Computed values

Crystal  Space group  System  Method  Ionization energy [eV]
Na2ZnGeO4  Pc, #7  (0 1 0) slab  r²SCAN  5.7
copper cadmium gallium sulfide (CuCd2GaS4)  I-42m, #121  (1 0 2) slab  r²SCAN  5.3
MgSnAsP  Cc  (010) surface  r2SCAN+rVV10  5.6
lithium cadmium chloride (Li2CdCl4)  Imma, #74  (1 0 1) slab  r²SCAN  7.2
BaCdO2  Pnma  (101) surface  r²SCAN  3.1
Cd5SeS4  R3m, #160  (11-20) slab  r2SCAN+rVV10  6.2
lanthanum diselenide (LaSe2)  P2_1/c, #14  (1 0 0) slab  r²SCAN  5.3
thorium aluminum carbide (ThAl4C4)  I4/m, #87  (1 3 0) slab  r²SCAN  4.2
Cd3TeSe2  P3m1, #156  (11-20) slab  r2SCAN+rVV10  5.7
Cd3Se2S  Cmc2_1, #36  (1 0 0) slab  r2SCAN+rVV10  6.2
Sn2SeS  P21/m  (100) surface  r²SCAN  4.5
Li3ScO3  R-3  (0001) surface  r²SCAN  4.4